Simulation summary

Q: What does HSE06 give for a sheet of Sb4SeSTe4 (remark: doubtful)?
A: The conduction band minimum below the vacuum level is 4.6 eV.

Task: estimate the LDA result for BaSrTi₂O₆ (BST 50/50) [Fm3̄m] (remark: doubtful: the cell and its end members may not have kept one structure).
Answer: mixing enthalpy with respect to Pm3̄m SrTiO₃ and Pm3̄m BaTiO₃ 6.360 meV atom⁻¹